According to DFT-HSE06, triclinic MoCr$_7$Cs$_{24}$O$_{28}$ in P1 (remark: the magnetic order is undecided) has a largest atomic moment of 1.49 μB, a magnetisation of 0.00 T and a lead of parallel spins over the best other order of -35 meV per magnetic atom.
According to DFT-r2SCAN, monoclinic Rh$_2$Ce$_3$Ge$_7$ in C2/m (remark: the magnetic order is undecided) has a largest atomic moment of 0.94 μB, a magnetisation of 0.08 T, a size of the spin polarisation at Fermi level of 23 % and a lead of parallel spins over the best other order of 0.0 meV per magnetic atom.
According to DFT-r2SCAN, rhombohedral IrMgF$_6$ in R$\bar{3}$ (remark: the magnetic order is undecided) has a largest atomic moment of 0.52 μB, a magnetisation of 0.12 T and a lead of parallel spins over the best other order of 0.0 meV per magnetic atom.
At the DFT-r2SCAN level, tetragonal V$_3$Si in P4$_2$/n shows a largest atomic moment of 0.52 μB, a magnetisation of 0.00 T, a size of the spin polarisation at Fermi level of 0.00 % and a lead of parallel spins over the best other order of -11 meV per magnetic atom.
According to r²SCAN+U, monoclinic Mo$_8$Zr$_7$FeO$_{32}$ in C2 has a largest atomic moment of 3.93 μB, a magnetisation of 0.23 T and a lead of parallel spins over the best other order of -9 meV per magnetic atom.
At the DFT-r2SCAN level, orthorhombic IrMnSi in Pnma shows a largest atomic moment of 3.86 μB, a magnetisation of 0.00 T, a size of the spin polarisation at Fermi level of 0.00 % and a lead of parallel spins over the best other order of -24 meV per magnetic atom. In the lab, it shows an ordered moment of 3.8 μB (for Mn, non-collinear cycloidal magnetic structure, neutron scattering).
At the DFT-r2SCAN level, monoclinic Co$_6$Sr$_7$O$_{19}$ in P2/c (remark: the magnetic order is undecided) shows a largest atomic moment of 0.83 μB and a magnetisation of 0.18 T.
According to r²SCAN+U, orthorhombic Mn$_2$Ca$_3$O$_7$ in Cmc2$_1$ has a largest atomic moment of 2.52 μB, a magnetisation of 0.00 T and a lead of parallel spins over the best other order of -25 meV per magnetic atom.
According to r²SCAN+rVV10, Cu12As4S13 in I-43m (remark: the magnetic order is undecided) has a largest atomic moment of 0.13 μB, a magnetisation of 0.04 T, a size of the spin polarisation at Fermi level of 51 % and a lead of parallel spins over the best other order of 3.3 meV per magnetic atom.
At the r²SCAN+rVV10 level, triclinic IrZn$_3$Cd$_8$Te$_{12}$ in P1 shows a largest atomic moment of 0.51 μB and a magnetisation of 0.02 T.
At the r²SCANh level, orthorhombic CoY$_3$O$_6$ in Cmc2$_1$ shows a largest atomic moment of 2.80 μB, a magnetisation of 0.35 T and a lead of parallel spins over the best other order of 1 meV per magnetic atom.
At the DFT-r2SCAN level, orthorhombic CoCrSi in Pnma shows a largest atomic moment of 2.72 μB, a magnetisation of 0.00 T and a lead of parallel spins over the best other order of -255 meV per magnetic atom.